We ran transition-state theory on rev-vdW-DF2//r²SCAN+rVV10 on the reaction O-H* + MoOCl4 → O-MoOCl3* + HCl on amorphous SiO2 with 4.1 OH/nm² (at a gas pressure of 10 Pa, in a 1.45 nm² simulation cell) (remark: this method missed its lab check on sticking probabilities; one patch of a glass that a learned potential made; the slab has a lower form) and found that its Arrhenius activation energy at 250 °C, relative to the adsorbed state is 0.37 eV, its base-10 logarithm of the unimolecular rate constant from the adsorbed state in s⁻¹ at 250 °C is 8.7, its log10 k_r (reverse reaction, k_r in s⁻¹) at 250 °C is 11.7 and its log10 of the probability of reaction per gas-surface collision at 250 °C is -2.3.
We ran transition-state theory on optB88-vdW//r²SCAN+rVV10 on the reaction [C4H9S]* + MoCl5 → Cl* + [C4H9S]MoCl4 at a full inhibitor layer of butanethiol (bound by BuSH → C4H9S* + H*; 0.8 per nm²) on bare a-HfO2 (at a gas pressure of 10 Pa, in a 1.19 nm² simulation cell) (remark: not checked against measurements; one patch of a glass that a learned potential made; with estimated vibrations) and found that its Arrhenius activation energy at 400 °C, relative to the adsorbed state is 1.21 eV, its base-10 logarithm of the unimolecular rate constant from the adsorbed state in s⁻¹ at 400 °C is 4.2, its log10 k_r (reverse reaction, k_r in s⁻¹) at 400 °C is 7.8, its −k_B d ln k_des/d(1/T) of the gaseous product at 400 °C is 1.15 eV, its log10 of the desorption rate constant of the gaseous product in s⁻¹ at 400 °C is 10.0 and its log10 of the probability of reaction per gas-surface collision at 400 °C is 0.0.
We ran transition-state theory on HSE06-D3(BJ)//r²SCAN+rVV10 on the reaction [C5H7O2]* + MoCl5 → Cl* + [C5H7O2]MoCl4 at a full inhibitor layer of acetylacetone (enol) (bound by Hacac + NH2* → C5H7O2* + NH3; 3.4 per nm²) on non-crystalline Si3N4 with 4.3 surface NH2 and 4.3 surface NH per square nanometer (at a gas pressure of 10 Pa, in a 1.16 nm² simulation cell) (remark: not checked against measurements; a higher saddle may lie on the way; from a constrained structure, not a true saddle; its edge-sharing tetrahedra may be unusually reactive; one patch of a glass that a learned potential made; the slab has a lower form; with estimated vibrations) and found that its Arrhenius activation energy at 400 °C, relative to the adsorbed state is 4.35 eV, its base-10 logarithm of the unimolecular rate constant from the adsorbed state in s⁻¹ at 400 °C is -19.4, its log10 k_r (reverse reaction, k_r in s⁻¹) at 400 °C is -10.2 and its log10 of the probability of reaction per gas-surface collision at 400 °C is -27.9.
We ran transition-state theory on HSE06-D3(BJ)//r²SCAN+rVV10 on the reaction F* + HfCl4 → Cl* + HfFCl3 on fluorine-functionalized amorphous Al2O3 at a coverage of 7.2 F/nm² (at a gas pressure of 10 Pa, in a 1.11 nm² simulation cell) (remark: r2SCAN+rVV10 missed its lab check on sticking probabilities; a higher saddle may lie on the way; a lower path may exist; includes a rearrangement of the surface; one patch of a glass that a learned potential made; other bonds change too; the saddle may be that of another motion; the slab has a lower form; with estimated vibrations) and found that its Arrhenius activation energy at 250 °C, relative to the adsorbed state is 0.91 eV and its base-10 logarithm of the unimolecular rate constant from the adsorbed state in s⁻¹ at 250 °C is 4.2.
When the reaction Ru(EtCp)2 → C14H17Ru* + H* (by C-H scission; Ru(EtCp)2 = bis(ethylcyclopentadienyl)ruthenium) at a full inhibitor layer of 3-hexyne (bound by hexyne → C6H9* + ½ H2; 3.3 per nm²), less one molecule per cell, on clean Mo(110) (at a gas pressure of 10 Pa, in a 1.54 nm² simulation cell) is calculated with transition-state theory on rev-vdW-DF2//r²SCAN+rVV10 (remark: not checked against measurements; with estimated vibrations), the Arrhenius activation energy at 250 °C, relative to the adsorbed state is 0.40 eV, the base-10 logarithm of the unimolecular rate constant from the adsorbed state in s⁻¹ at 250 °C is 9.1, the log10 k_r (reverse reaction, k_r in s⁻¹) at 250 °C is 3.2 and the log10 of the probability of reaction per gas-surface collision at 250 °C is -4.4.
When the reaction [C5H4N]* + Hf(MeCp)2Me(OMe) → Me* + [C5H4N]Hf(MeCp)2(OMe)* (Hf(MeCp)2Me(OMe) = methoxo(methyl)bis(methylcyclopentadienyl)hafnium) at a full inhibitor layer of pyridine (bound by pyridine → C5H4N* + ½ H2; 4.7 per nm²) on clean Cu(111) (at a gas pressure of 10 Pa, in a 1.48 nm² simulation cell) is calculated with transition-state theory on optB88-vdW//r²SCAN+rVV10 (remark: not checked against measurements; from a constrained structure, not a true saddle; with estimated vibrations), the Arrhenius activation energy at 250 °C, relative to the adsorbed state is 5.59 eV, the base-10 logarithm of the unimolecular rate constant from the adsorbed state in s⁻¹ at 250 °C is -42.3 and the log10 of the probability of reaction per gas-surface collision at 250 °C is -53.6.
When the reaction Ru(tmm)(CO)3 → C7H5O3Ru* + H* (by C-H scission; Ru(tmm)(CO)3 = tricarbonyl(trimethylenemethane)ruthenium) at a full inhibitor layer of ethanethiol (bound by EtSH → C2H5S* + ½ H2; 6.3 per nm²), less one molecule per cell, on clean Ru(0001) (at a gas pressure of 10 Pa, in a 1.57 nm² simulation cell) is calculated with transition-state theory on r²SCAN+rVV10 (remark: not checked against measurements; an unconfirmed saddle; the inhibitors move aside, over an unknown barrier; with estimated vibrations), the Arrhenius activation energy at 250 °C, relative to the adsorbed state is 2.09 eV, the base-10 logarithm of the Arrhenius A factor for reaction from the adsorbed precursor state in s⁻¹ at 250 °C is 12.5, the base-10 logarithm of the unimolecular rate constant from the adsorbed state in s⁻¹ at 250 °C is -7.7, the log10 k_r (reverse reaction, k_r in s⁻¹) at 250 °C is 0.8 and the log10 of the probability of reaction per gas-surface collision at 250 °C is -21.3.
When the reaction EtOH → OEt* + H* (by O-H scission; EtOH = ethanol) on clean W(110) (at a gas pressure of 10 Pa, in a 1.13 nm² simulation cell) is calculated with transition-state theory on r²SCAN+rVV10 (remark: this method missed its lab check on sticking probabilities), the Arrhenius activation energy at 250 °C, relative to the adsorbed state is 0.15 eV, the base-10 logarithm of the Arrhenius A factor for reaction from the adsorbed precursor state in s⁻¹ at 250 °C is 12.6, the base-10 logarithm of the unimolecular rate constant from the adsorbed state in s⁻¹ at 250 °C is 11.1, the log10 k_r (reverse reaction, k_r in s⁻¹) at 250 °C is -4.9 and the log10 of the probability of reaction per gas-surface collision at 250 °C is 0.0.
When the reaction SiCl4 → SiCl3* + Cl* on unpassivated, adsorbate-free p(2x2) Si0.5Ge0.5(100) with buckled surface dimers (at a gas pressure of 10 Pa, in a 1.22 nm² simulation cell) is calculated with transition-state theory on rev-vdW-DF2//r²SCAN+rVV10 (remark: this method missed its lab check on sticking probabilities; a lower path may exist; one random arrangement of the alloy; the saddle covers only part of the step; with estimated vibrations), the Arrhenius activation energy at 250 °C, relative to the adsorbed state is 0.45 eV, the base-10 logarithm of the unimolecular rate constant from the adsorbed state in s⁻¹ at 250 °C is 8.4, the log10 k_r (reverse reaction, k_r in s⁻¹) at 250 °C is -4.1 and the log10 of the probability of reaction per gas-surface collision at 250 °C is -4.2.
We ran transition-state theory on optB88-vdW//r²SCAN+rVV10 on the reaction [C5H4N]* + Hf(NMe2)4 → NMe2* + [C5H4N]Hf(NMe2)3* (Hf(NMe2)4 = tetrakis(dimethylamido)hafnium) at a full inhibitor layer of pyridine (bound by pyridine → C5H4N* + ½ H2; 4.5 per nm²) on pristine (100) surface of TiN (at a gas pressure of 10 Pa, in a 1.78 nm² simulation cell) (remark: not checked against measurements; from a constrained structure, not a true saddle; with estimated vibrations) and found that its Arrhenius activation energy at 250 °C, relative to the adsorbed state is 5.85 eV, its base-10 logarithm of the unimolecular rate constant from the adsorbed state in s⁻¹ at 250 °C is -48.5 and its log10 of the probability of reaction per gas-surface collision at 250 °C is -60.5.
When the reaction OH* + Hacac → acac* + H2O (Hacac = acetylacetone (enol)) on amorphous TiO2 with 4.1 OH/nm² (at a gas pressure of 10 Pa, in a 1.46 nm² simulation cell) is calculated with transition-state theory on r²SCAN+rVV10 (remark: this method missed its lab check on sticking probabilities; one patch of a glass that a learned potential made; with estimated vibrations), the Arrhenius activation energy at 250 °C, relative to the adsorbed state is 0.04 eV, the base-10 logarithm of the Arrhenius A factor for reaction from the adsorbed precursor state in s⁻¹ at 250 °C is 12.9, the base-10 logarithm of the unimolecular rate constant from the adsorbed state in s⁻¹ at 250 °C is 12.5, the log10 k_r (reverse reaction, k_r in s⁻¹) at 250 °C is 11.9 and the log10 of the probability of reaction per gas-surface collision at 250 °C is -1.6.